compound, method, shortest bond from adsorbate C to surface Ru [Å], shortest bond from adsorbate N to surface Ru [Å], longest C-H bond length within the adsorbate [Å], longest C-N bond length within the adsorbate [Å], N-H bond length within the adsorbate [Å], C-C bond length within the adsorbate [Å]
adsorbed CH₂CNHCH on Ru(0001), rev-vdW-DF2, 2.02, 2.21, 1.10, 1.42, 1.03, 1.43